Computed values

transition-state theory on RPBE//r2SCAN+rVV10 gives the reaction SiH4(g) + H* → SiH3* + H2(g) (exchange with a surface group; the molecule's Si atom gives one of its own H atoms to the leaving group, and takes the surface's) at a surface Si atom on H-covered Si(001)-2×1, strained by +1.5% in its plane (2.44 nm² cell) (remark: not checked against measurements) a log10 of the gas-surface reaction rate in s⁻¹ per free site at a reactant gas pressure of 1 Torr and 400 °C of -12.5, a log10 of the gas-surface reaction rate in s⁻¹ per free site at a reactant gas pressure of 1 Torr and 600 °C of -8.3, a log10 of the gas-surface reaction rate in s⁻¹ per free site at a reactant gas pressure of 1 Torr and 800 °C of -5.6 and a log10 of the gas-surface reaction rate in s⁻¹ per free site at a reactant gas pressure of 1 Torr and 1000 °C of -3.8.
transition-state theory on ωB97M-V//r2SCAN+rVV10 gives the reaction O-H* + SiH4 → O-SiH3* + H2 (first ligand exchange) on α-cristobalite SiO2(101) with 4.9 single silanols per nm² (1.63 nm² cell) (remark: r2SCAN+rVV10 missed its lab check on barriers) a log10 of the gas-surface reaction rate in s⁻¹ per free site at a reactant gas pressure of 1 Torr and 100 °C of -17.7, a log10 of the gas-surface reaction rate in s⁻¹ per free site at a reactant gas pressure of 1 Torr and 200 °C of -13.5, a log10 of the gas-surface reaction rate in s⁻¹ per free site at a reactant gas pressure of 1 Torr and 300 °C of -10.7, a log10 of the gas-surface reaction rate in s⁻¹ per free site at a reactant gas pressure of 1 Torr and 400 °C of -8.7, a log10 of the rate coefficient in s⁻¹ for crossing the barrier out of the adsorbed state at 100 °C of -11.5 and a log10 of the rate coefficient in s⁻¹ for crossing the barrier out of the adsorbed state at 200 °C of -6.8.